tetragonal CsKTe (space group P4/nmm) | r2SCAN+rVV10 | electron mass (in the ab plane): 0.30 m_e | electron mass (along c): 0.26 m_e
Sc4PdAg2Al (space group R-3m) | r²SCAN | resistivity times mean free path along worst axis: 16.4 ×10⁻¹⁶ Ω m²
YNi2PaO6 (space group P21/c) | r2SCAN+U | electron density of states mass: 8.9 m_e | effective density of conduction states at 300 K: 6.7e+20 per cm³ | distance to the next conduction band of its spin: 0.02 eV | hole mass: 4.8 m_e | hole density of states mass: 6.0 m_e | effective density of valence states at 300 K: 3.7e+20 per cm³
Sr2NiO3F (space group I4mm) | r2SCAN+U | states at the Fermi level: 0.24 per eV per atom